| formula | theory | remark | barrier to pass through the sheet from where it lands [eV] |
|---|---|---|---|
| Hf adatom on substrate-free graphene with a V_2 (divacancy) defect | rev-vdW-DF2 on r²SCAN+rVV10 geometries | not checked against measurements; leaving the opening costs more | 2.13 |
| one Al atom on defect-free freestanding single-layer 1H-WS₂ | RPBE on r²SCAN+rVV10 geometries | not checked against measurements | 4.59 |